Q: What does r²SCAN give for CoNi5 in Cmmm?
A: The DOS within ~0.2 eV of EF is 1.060 states/eV per atom, the spin polarisation of the electronic states near the Fermi level is -73.31 % and the largest local spin magnetic moment μ_spin is 1.927 μ_B.

Q: What does rVV10 give for ErSeI in Pmmn (remark: not the ground state; doubtful: the run may have ended in a false, metastable or unconverged electronic or spin state)?
A: The formation energy per atom is -1.75 eV/atom.